Computed values

When an In atom (bonded to 5 O; to 6 O without the defect; 2.59 Å from the defect) at an O vacancy (charge 0; the missing O was bonded to 3 In and 1 Ga; nearest metals Ga at 1.4 Å, In at 1.9 Å, In at 2.2 Å, In at 2.6 Å and Ga at 3.4 Å) in am-InGaZnO$_{4}$ is calculated with r2SCAN (remark: such values missed their lab check, which had only other elements; a learned potential made the glass), the ¹¹⁵In quadrupolar coupling constant C_Q is -144 MHz and the quadrupolar asymmetry is 0.88.